crystal	symmetry	functional	calculated density [g/cm3]	E_hull (compound itself excluded from the hull) [meV per atom]	cohesive energy of the solid [eV per atom]	lab value
AsO8VY2	I-4m2	r2SCAN	4.52	0	6.17	-
antifluorite Li2Se	Fm-3m	r2SCAN+rVV10	2.91	-325	3.40	density 2.83 g/cm³ (fluorite, X-ray), cohesive energy 3.34 eV per atom (heats of formation)